r2SCAN gives Cu2 Pd4 Si1 Y1 in R3̄m (+1.5% biaxial strain parallel to (0001), zero out-of-plane strain) a density of states N(E) averaged over approximately EF ± 0.2 eV of 0.447 states/eV per atom and an average in-plane stress (tensile positive) of 4.656 GPa.

OFR2 predicts that Ag2 Co2 In3 Sb3 in P3m1 has a density of states N(E) averaged over approximately EF ± 0.2 eV of 0.525 states/eV per atom.

LDA predicts that Nb2 Si2 Ti1 in P4/mbm has a density of states N(E) averaged over approximately EF ± 0.2 eV of 0.298 states/eV per atom.

PBEsol gives Cr2 Mo4 Ta3 in P3̄m1 (remark: doubtful) a density of states N(E) averaged over approximately EF ± 0.2 eV of 0.580 states/eV per atom.